Computed values

[PET-OMAD-S (machine-learned potential)] Al6SbPAs4 in Cm: longitudinal speed of sound in a polycrystal = 5.589 km/s, transverse speed of sound in a polycrystal = 3.129 km/s, elastic Debye temperature = 362.6 K
[GGA-PBEsol] orthorhombic Mg₄La₂PdPt in Amm2: longitudinal speed of sound in a polycrystal = 4.051 km/s, transverse speed of sound in a polycrystal = 2.170 km/s, elastic Debye temperature = 254.0 K